1. Cu$_2$(PO$_4$)F in C2/c: r²SCAN formation energy per atom -1.7 eV per atom
2. Cu$_2$ZnSnTe$_2$Se$_2$ in C2: r2SCAN+rVV10 formation energy per atom -0.3 eV per atom
3. brownmillerite (C4AF): r2SCAN+U formation energy per atom -2.9 eV per atom [expt.: formation enthalpy -5070 kJ/mol for Ca4Al2Fe2O10 (298 K)]
4. Ca$_2$ScMoO$_6$ in P2$_1$/c: r2SCAN+U formation energy per atom -3.1 eV per atom
5. Lu$_5$Ru$_2$O$_{12}$ in C2/m: r²SCAN formation energy per atom -3.0 eV per atom
6. Ba$_3$Er$_2$O$_5$Cl$_2$ in I4/mmm: r²SCAN formation energy per atom -3.4 eV per atom
7. Sr2CoSbO6 in C2/m: r2SCAN+U formation energy per atom -2.3 eV per atom
8. plutonium(III) fluoride (PuF$_3$) in P6$_3$/mmc: r²SCAN formation energy per atom -4.2 eV per atom [expt.: PuF3 (P-3c1): formation enthalpy -371 kcal/mol (298 K)]
9. Ca$_2$ZrTiGe$_2$O$_{10}$ in P$\bar{1}$: r²SCAN formation energy per atom -2.9 eV per atom
10. Gd$_3$Bi$_2$O$_8$ in Cm: r²SCAN formation energy per atom -2.6 eV per atom
11. Ag2CuF6 in P21/c: r²SCAN formation energy per atom -1.5 eV per atom
12. manganese orthoarsenate (Mn$_3$(AsO$_4$)$_2$) in P2$_1$/c: r2SCAN+U formation energy per atom -1.8 eV per atom [expt.: Mn3(AsO4)2 (phase not stated): formation enthalpy -2366.3 kJ/mol (single crystal, 298.15 K)]